Compound  Space group  Theory  Calculated VBM–CBM gap [eV]
Ga3AlSb4  Cm  HSE06@PBE  0.70